Simulation summary

the reaction BF3* → BF2* + F* on Mo(321) was studied in rev-vdW-DF2, where its length of the breaking F-B bond in the transition state equals 1.74 Å, its magnitude of the TS imaginary frequency with the slab atoms held fixed equals 215 cm⁻¹, its Bader charge on the adsorbate in the transition state (net) equals -1.06 e and its ZPE(TS) − ZPE(reactant state) equals -0.05 eV.